Ba2LaAg5S6 in C2/m, Mg substituting for La by DFT-HSE06 → transition level above valence band (+1/-1) 0.28 eV, transition level below conduction band (+1/-1) 1.97 eV
Cu2Al2TeS3 in C2, interstitial H, in the growth that favours it most by r2SCAN with HSE06 band edges → formation energy with Fermi level at valence band top (charge +1) 0.87 eV, formation energy with Fermi level at valence band top (charge 0) 1.73 eV, formation energy with Fermi level at valence band top (charge -1) 2.94 eV
AgBi2InS5 in Cmc2_1, Sr substituting for Ag, in the growth environment that most promotes this defect by r2SCAN with HSE06 band edges → formation energy with Fermi level in mid gap 1.17 eV
B1 MgO, N substituting for O complexed with Na substituting for Mg by PBE0 → binding energy (positive if they attract) (N_O(+3) + Na_Mg(0) → N_O–Na_Mg(+3)) 2.27 eV, binding energy (positive if they attract) (N_O(+1) + Na_Mg(-1) → N_O–Na_Mg(0)) 0.70 eV, binding energy (positive if they attract) (N_O(0) + Na_Mg(-1) → N_O–Na_Mg(-1)) 0.15 eV, binding energy (positive if they attract) (N_O(-1) + Na_Mg(-1) → N_O–Na_Mg(-2)) -0.92 eV
Mg2P2Se6 in R-3, O substituting for Se, in the growth environment that most promotes this defect by r2SCAN+rVV10 with HSE06 band edges (remark: further charges may be stable) → formation energy with Fermi level at valence band top (charge 0) 1.01 eV
CaZnSn in P6_3mc, (10-10) slab, terminated by a half-occupied layer of Ca, with ZnSn beneath by DFT-r2SCAN → surface energy 1.04 J/m2
baddeleyite-type HfO2, F substituting for O by DFT-HSE06 (remark: shallow levels aren't counted) → highest stable charge 1 e, lowest stable charge -1 e
FeSb2 in Pnnm by DFT-r2SCAN → energy of formation 0.07 eV/atom; vs lab value: formation enthalpy -0.0522 eV/atom (298 K)
C8H12Li2N2O13 in P21/m, (010) surface, ending in 2 H over C2HO2, from the bulk band edges by DFT-HSE06 → ionization energy 9.30 eV
Ca2(Se2O5)(SeO3) in P-1, Li at an interstitial site by r2SCAN with HSE06 band edges (remark: further charges may be stable) → unpaired electrons (charge +1) 0.00, unpaired electrons (charge 0) 1
BiSnSbO6 in P312, F substituting for O, in the growth environment that most promotes this defect by r2SCAN with HSE06 band edges → formation energy with Fermi level at valence band top (charge +1) -1.32 eV, formation energy with Fermi level at valence band top (charge -1) 4.08 eV
YbPo in Fm-3m, (111) slab, terminated by a half-occupied layer of Po, with Yb beneath by r2SCAN+rVV10 → work function 4.33 eV
α-quartz SiO2, As substituting for Si complexed with B substituting for Si by DFT-r2SCAN (remark: the host may rearrange around As_Si–B_Si(-2)) → metastable transition level above valence band (-1/-2) 4.43 eV
SrGe2 in P-3m1, (10-11) surface, ending in Ge over Sr by DFT-r2SCAN → surface energy 0.70 J/m2
Pb0.733La0.267Te in Fm-3m, random mixed crystal by r2SCAN+rVV10 (remark: The cell didn't keep the structure that is given, since its atoms moved up to 1.1 Å from their sites, so its values are those of a distorted form) → energy of formation -0.81 eV/atom
SrNiF6 in R-3m, Y on Sr's site by r2SCAN with HSE06 band edges (remark: further charges may be stable) → emission width at 300 K (hole capture at charge 0) 0.61 eV
zinc blende InP in F-43m, F at an interstitial site, in the growth environment that most promotes this defect by r2SCAN+rVV10 with HSE06 band edges (remark: further charges may be stable) → formation energy with Fermi level in mid gap 0.91 eV
Rb2Pt3S4 in Fmmm, S monovacancy, in the growth environment that most promotes this defect by r2SCAN+rVV10 with HSE06 band edges → formation energy with Fermi level at valence band top (charge +2) 1.98 eV, formation energy with Fermi level at valence band top (charge +1) 1.01 eV, formation energy with Fermi level at valence band top (charge 0) 1.32 eV, formation energy with Fermi level at valence band top (charge -1) 3.39 eV, formation energy with Fermi level at valence band top (charge -2) 6.60 eV
BaZn(CN2)2 in Pbca, (010) slab, N-terminated, with Ba beneath, from the bulk band edges by DFT-r2SCAN → electron affinity 0.68 eV
KCdCl3 in Pnma, (001) slab, Cl-terminated, with K beneath, from the bulk band edges by DFT-HSE06 → ionization energy 7.71 eV
NbS3-I in P-1, neutral S monovacancy, Wyckoff 2i, x = 0.02, y = 0.62, z = 0.81, sulfur-rich growth by r2SCAN+rVV10 → unrelaxed formation energy 1.38 eV, change of net moment 0.0 μB
In6Se7 in P2_1/m, Sb substituting for Se, lattice site 2e (0.24, 0.25, 0.23), growth environment where the defect forms most readily by r2SCAN+rVV10 with HSE06 band edges → formation energy with Fermi level at valence band top (charge 0) 0.78 eV, formation energy with Fermi level at valence band top (charge -1) 0.79 eV
monoclinic Y4Al2O9, Cl substituting for O, lattice site 4e (0.19, 0.0, 0.61), growth environment where the defect forms most readily by r2SCAN with HSE06 band edges → formation energy with Fermi level at valence band top (charge +1) -3.67 eV, formation energy with Fermi level at valence band top (charge -1) 7.24 eV
Sr2ZnSi2O7 in P-421m, N on O's site, site 2c at 0 0.5 0.84 by r2SCAN with HSE06 band edges (remark: further charges may be stable) → transition level above valence band (0/-1) 2.15 eV, transition level below conduction band (0/-1) 3.66 eV
Ba2Zr7O16 in R-3, N substituting for O, 18f (0.01, 0.29, 0.14), growth conditions giving the lowest defect formation energy by r2SCAN with HSE06 band edges (remark: further charges may be stable) → formation energy with Fermi level in mid gap 1.26 eV
ZnBe3O4 in I-42m, (103) surface, ending in half a plane of Zn over O by DFT-r2SCAN → mean surface energy 1.72 J/m², empty surface states below conduction bottom 1.42 eV, mean tensile surface stress averaged over directions 0.9 N/m
ZnO in P6_3mc, (10-10) slab, terminated by a half-occupied layer of ZnO, with ZnO beneath, from the bulk band edges by DFT-r2SCAN → electron affinity 4.74 eV; vs lab value: ZnO (wurtzite, P63mc): electron affinity 4.35 eV
CuMgVO4 in Cmcm, Cu on the Mg site by r2SCAN with HSE06 band edges → zero phonon line (electron capture at charge 0) 1.33 eV, relaxation energy (electron capture at charge 0) 0.28 eV, mean phonon energy (electron capture at charge 0) 78 meV, lower bound on the Huang Rhys factor (electron capture at charge 0) 3.6, classical barrier to nonradiative capture (electron capture at charge 0) 0.99 eV, emission peak if radiative (electron capture at charge 0) 1.05 eV
Co0.5Sc0.5Pt3 in Pm-3m, random alloy by DFT-r2SCAN → mixing energy 22.7 meV/atom, interaction parameter 0.364 eV per shared site, net spin moment 0.39 μB/atom, density 17.45 g/cm³, volume above Vegard's law 0.3 %
Ga0.378Al0.622Sb in F-43m, random mixed crystal by DFT-HSE06 → calculated band gap with spin-orbit coupling 1.31 eV, calculated least direct gap 1.64 eV, calculated gap bowing 0.39 eV
Ag2ZnSiSe4 in I-4, N on Se's site by DD-RSH-CAM → transition level above valence band (+1/0) 0.05 eV, transition level below conduction band (+1/0) 2.42 eV, transition level above valence band (0/-1) 0.48 eV, transition level below conduction band (0/-1) 1.98 eV
Na5Pr4Si4O16F in I-4, Cl substituting for O, Wyckoff position 8g (0.11, 0.38, 0.03), chemical potential limit giving the lowest defect formation energy by r2SCAN with HSE06 band edges → formation energy with Fermi level in mid gap 1.09 eV